First-principles data

[DFT-r2SCAN] CsCdSb in P63mc: mass per unit volume = 4.491 g/cc, mean NN distance = 3.179 angstrom, unit-cell edge length a = 4.875 angstrom, unit-cell edge length c = 13.19 angstrom, Cd-site bond length averaged over the 3 nearest neighbours = 2.827 angstrom
[DD-PBE0] SiC2N4 in Pn-3m (remark: doubtful: the step to a band edge, which was taken from another method's bands, may not hold here): theoretical lowest direct band-gap energy E_dir = 7.209 eV
[SevenNet-l3i5 (machine-learned potential)] Mn2P2Sc in I4/mmm (remark: doubtful: it relaxed to a cell whose proportions differ from the given one's by over 8%): volume = 14 A^3/atom
[DFT-PBEsol] Cu2Ga3Mg2 in C2/m: volume = 16 A^3/atom